Calculated properties

β-Si3N4(0001) with 6.0 OH and 6.0 NH per nm², carrying the product of O-H* + Mo(NtBu)2(NMe2)2 → O-Mo(NtBu)2(NMe2)* + HNMe2, reaction Mo(NtBu)2(NMe2)* + H2 → MoH(NtBu)(NHtBu)(NMe2)*, 1.50 nm² cell by ωB97M-V//r2SCAN+rVV10 (remark: not checked against measurements; the precursor's own reaction is doubtful; the slab has a lower form) -> energy of the adsorbed products relative to the separated reactants -0.07 eV
native oxide of Co metal (wurtzite CoO(0001) model, 5.7 bridging OH groups per nm²), reaction Ru(cymene)(chd) → C16H21Ru* + H* (by C-H scission, and then H2O leaves to the gas, taking the surface's OH with it; Ru(cymene)(chd) = (1,3-cyclohexadiene)(p-cymene)ruthenium), 1.40 nm² cell by HSE06-D3(BJ)//r2SCAN+rVV10 (remark: not checked against measurements) -> energy of the adsorbed products relative to the separated reactants -0.54 eV, ΔEr for non-interacting reactants going to non-interacting products 0.67 eV, product desorption energy 1.21 eV
amorphous SiO₂ with 4.1 OH/nm², reaction [C2H3O2]* + RuCpEt(CO)2 → [C2H3O2]Ru(C5H5)Et(CO)* + CO (RuCpEt(CO)2 = dicarbonyl(cyclopentadienyl)(ethyl)ruthenium) at a full inhibitor layer of acetic acid (bound by AcOH + OH* → C2H3O2* + H2O; 3.4 per nm²), less one molecule per cell,, 1.45 nm² cell by HSE06-D3(BJ)//r2SCAN+rVV10 (remark: not checked against measurements; one patch of a glass that a learned potential made; the slab has a lower form) -> energy of the adsorbed products relative to the separated reactants 1.05 eV, ΔEr for non-interacting reactants going to non-interacting products 1.28 eV
amorphous Al₂O₃ with 7.2 OH/nm², reaction [C8H17O3P]H* + MoO2Cl2 → [C8H17O3P]MoO2Cl* + HCl at a full inhibitor layer of octylphosphonic acid (bound by OctPO3H2 → OctPO3H2*; 4.5 per nm²), less one molecule per cell,, 1.11 nm² cell by ωB97M-V//r2SCAN+rVV10 (remark: not checked against measurements; a chelated product may be lower; one patch of a glass that a learned potential made; the reference layer relaxed to a lower form; the slab has a lower form) -> ΔEr for non-interacting reactants going to non-interacting products -0.03 eV
buckled-dimer p(2×2) phase of the clean (100) face of germanium, reaction Si2H6 → SiH2(SiH3)* + H*, 1.28 nm² cell by optB88-vdW//r2SCAN+rVV10 (remark: not checked against measurements) -> energy of the adsorbed products relative to the separated reactants -1.16 eV
hydrogen-passivated Si₀.₅Ge₀.₅(100)-(2×1) surface with a single H on every dimer atom, reaction Si-H* + MoO2Cl2 → Si-(MoO2Cl2·H)*, 1.22 nm² cell by rev-vdW-DF2//r2SCAN+rVV10 (remark: not checked against measurements; one random arrangement of the alloy) -> energy of the adsorbed products relative to the separated reactants -0.56 eV
W(110) surface covered by half a monolayer of oxygen on triply coordinated sites in a (2×1) pattern, reaction MoCl5 → MoCl4* + Cl*, 1.13 nm² cell by r2SCAN+rVV10 (remark: not checked against measurements) -> energy of the adsorbed products relative to the separated reactants -3.96 eV
amorphous HfO2 with 6.7 OH per nm², reaction O-[C3H9Si]* + ZrCp(NMe2)3 → O-Zr(C5H5)(NMe2)2* + [C3H9Si]NMe2 (ZrCp(NMe2)3 = (cyclopentadienyl)tris(dimethylamido)zirconium) at a full inhibitor layer of (dimethylamino)trimethylsilane (bound by SiMe3(NMe2) + H* → SiC3H9* + C2H7N; 2.5 per nm²), 1.19 nm² cell by ωB97M-V//r2SCAN+rVV10 (remark: not checked against measurements; one patch of a glass that a learned potential made) -> ΔEr for non-interacting reactants going to non-interacting products -0.08 eV
bare TiN(100), reaction InMe3 → InMe2* + Me* (InMe3 = trimethylindium) at a full inhibitor layer of butanethiol (bound by BuSH → C4H9S* + ½ H2; 5.6 per nm²), less one molecule per cell,, 1.78 nm² cell by rev-vdW-DF2//r2SCAN+rVV10 (remark: not checked against measurements; other bonds change too; the inhibitors move aside, over an unknown barrier; the reference layer relaxed to a lower form) -> energy of the adsorbed products relative to the separated reactants 0.38 eV
disordered RuO₂ adlayer on Ru(0001) with surface OH coverage of 3.8 per nm² (model of native RuOx on Ru), reaction Ru(EtCp)2 → Ru(EtCp)* + EtCp* (Ru(EtCp)2 = bis(ethylcyclopentadienyl)ruthenium), 1.57 nm² cell by RPBE//r2SCAN+rVV10 (remark: not checked against measurements; its electronic state is in doubt; one patch of a glass that a learned potential made) -> energy of the adsorbed products relative to the separated reactants 3.38 eV
AlN(0001), with NH2 on three in four of the top Al atoms and NH3 on the rest, carrying the product of N-H* + MoCp2H2 → N-MoH2(C5H5)* + CpH, reaction MoH2(C5H5)* + H2 → MoH3* + CpH, 1.00 nm² cell by r2SCAN+rVV10 (remark: not checked against measurements; the polar slab has an unscreened field; the precursor's own reaction is doubtful) -> energy of the adsorbed products relative to the separated reactants -0.14 eV, ΔEr for non-interacting reactants going to non-interacting products 2.18 eV, product desorption energy 2.32 eV
hydrogen-terminated silicon (110) surface with one H atom on each topmost Si, reaction Si-H* + Hf(MeCp)2Me(OMe) → Si-Me* + HfH(MeCp)2(OMe) (Hf(MeCp)2Me(OMe) = methoxo(methyl)bis(methylcyclopentadienyl)hafnium), 1.25 nm² cell by ωB97M-V//r2SCAN+rVV10 (remark: not checked against measurements) -> energy of the adsorbed products relative to the separated reactants -1.05 eV, ΔEr for non-interacting reactants going to non-interacting products -0.22 eV, product desorption energy 0.83 eV
amorphous WO3 with 4.1 OH per nm² (a model of tungsten's native oxide), carrying the product of O-H* + Ru(C6H6)(chd) → O-Ru(C6H6)(chd·H)*, reaction Ru(C6H6)(chd·H)* + H2 → RuH(C6H6)* + chd·H2, 1.46 nm² cell by rev-vdW-DF2//r2SCAN+rVV10 (remark: not checked against measurements; one patch of a glass that a learned potential made; other bonds change too; the gaseous product is hardly bound there) -> energy of the adsorbed products relative to the separated reactants 0.25 eV
bare molybdenum(110), reaction Mo(CO)6 → Mo(CO)6* (between the inhibitors) at a full inhibitor layer of iodoethane (bound by EtI → C2H5* + I*; 2.6 per nm²), less one molecule per cell,, 1.54 nm² cell by rev-vdW-DF2//r2SCAN+rVV10 (remark: not checked against measurements; the inhibitors move aside, over an unknown barrier) -> energy of the adsorbed products relative to the separated reactants -3.75 eV
Co(0001), with a full layer of H in fcc hollows, reaction Mo(CO)6 → Mo(CO)5* + CO*, 0.84 nm² cell by r2SCAN+rVV10 (remark: not checked against measurements) -> energy of the adsorbed products relative to the separated reactants -0.24 eV
amorphous MoO₃ with 4.1 × 10¹⁴ OH/cm² (model of Mo native oxide), reaction Hf(MeCp)2Me2 → Hf(MeCp)2Me* + Me* (Hf(MeCp)2Me2 = dimethylbis(methylcyclopentadienyl)hafnium), 1.46 nm² cell by optB88-vdW//r2SCAN+rVV10 (remark: not checked against measurements; one patch of a glass that a learned potential made) -> energy of the adsorbed products relative to the separated reactants -1.91 eV